Computed values

| Crystal | Space group | System | Theory | N(E) within ~0.4 eV of E_F [states/eV per atom] |
|---|---|---|---|---|
| WTaS3Se | - | 2D form | r2SCAN+SOC | 0.372 |
| AlCu2Ti | P4mm | Sc at the Ti position (site 2 of 3), 1 out of 12 | LDA | 0.503 |